DFT results

InBiO3 in Pnma by HSE -> computed band gap 3.2 eV
brown phase CuNd2BaO5 by HSE (remark: 4f levels left out) -> computed band gap 3.6 eV
NaCa2YO4 in I41/amd by HSE -> computed band gap 5.5 eV
V7Lu3SbSiO24 in P1 by HSE -> computed band gap 2.7 eV